First-principles data

## AlCd2AgS4 (#121)
PET-MAD-S 1.6+D3(BJ) (machine-learned potential) results
isotropic shear modulus μ (Hill approximation): 17.74 GPa
Young's modulus (Voigt–Reuss–Hill average): 48.80 GPa
elastic modulus C11: 82.36 GPa
elastic modulus C12: 58.36 GPa
elastic modulus C13: 58.36 GPa
elastic modulus C33: 72.81 GPa

## ZnMn (#123), same cell size and shape as MnAl
MACE-MPA-0 (machine-learned potential) results
remark: doubtful: it relaxed to a cell whose proportions differ from the given one's by over 8%
isotropic shear modulus μ (Hill approximation): 60.27 GPa
Young's modulus (Voigt–Reuss–Hill average): 155.1 GPa
elastic modulus C11: 180.8 GPa
elastic modulus C12: 57.84 GPa
elastic modulus C13: 115.7 GPa
elastic modulus C33: 164.1 GPa

## Co2Nb2SiGe (#115)
PBEsol results
isotropic shear modulus μ (Hill approximation): 110.2 GPa
Young's modulus (Voigt–Reuss–Hill average): 280.2 GPa
elastic modulus C11: 351.0 GPa
elastic modulus C12: 131.4 GPa
elastic modulus C13: 130.3 GPa

## HfNb3C3Si (R3m)
MACE-MPA-0 (machine-learned potential) results
isotropic shear modulus μ (Hill approximation): 110.3 GPa
Young's modulus (Voigt–Reuss–Hill average): 285.8 GPa
elastic modulus C11: 399.2 GPa
elastic modulus C12: 145.8 GPa
elastic modulus C13: 167.8 GPa
elastic modulus C33: 336.8 GPa

## Al3Ti2 (#139)
EAM (force field) results
remark: doubtful: it relaxed to a cell whose proportions differ from the given one's by over 8%
isotropic shear modulus μ (Hill approximation): 20.96 GPa
Young's modulus (Voigt–Reuss–Hill average): 55.83 GPa
elastic modulus C11: 116.8 GPa
elastic modulus C12: 35.23 GPa
elastic modulus C13: 43.36 GPa
elastic modulus C33: 54.08 GPa

## SnPdCaGe (#160)
PET-MAD-S 1.6 (machine-learned potential) results
isotropic shear modulus μ (Hill approximation): 12.11 GPa
Young's modulus (Voigt–Reuss–Hill average): 34.10 GPa
elastic modulus C11: 92.22 GPa
elastic modulus C12: 66.35 GPa
elastic modulus C13: 48.48 GPa
elastic modulus C33: 63.83 GPa

## Ag8Ni (#139)
PBEsol results
isotropic shear modulus μ (Hill approximation): 38.62 GPa
Young's modulus (Voigt–Reuss–Hill average): 105.2 GPa
elastic modulus C11: 185.3 GPa
elastic modulus C12: 77.91 GPa
elastic modulus C13: 114.4 GPa
elastic modulus C33: 152.1 GPa

## BiCaCs (#129), at a pressure of 3 GPa
LDA results
isotropic shear modulus μ (Hill approximation): 5.98 GPa
Young's modulus (Voigt–Reuss–Hill average): 16.92 GPa
elastic modulus C11: 48.32 GPa
elastic modulus C12: 22.44 GPa
elastic modulus C13: 26.68 GPa